transition-state theory on rev-vdW-DF2//r2SCAN+rVV10 run on amorphous SiO2 with 4.1 OH per nm², reaction O-H* + MoCl5 → O-MoCl4* + HCl at a full inhibitor layer of trimethoxy(propyl)silane (bound by Si(nPr)(OMe)3 + H* → SiC5H13O2* + CH4O; 2.8 per nm²), 1.45 nm² cell, gas at 10 Pa (remark: not checked against measurements; a higher saddle may lie on the way; one patch of a glass that a learned potential made; the slab has a lower form; with estimated vibrations) finished: base-10 logarithm of the unimolecular rate constant from the adsorbed state in s⁻¹ at 400 °C = -11.0
DFT (LDA) run on a bilayer of WSSe (S-W-Se from the bottom) on MoSe2 in AbA CbC stacking, sites lettered from the bottom, anions in capitals, strained to a common lattice (remark: not checked against measurements) finished: calculated E_g = 1.15 eV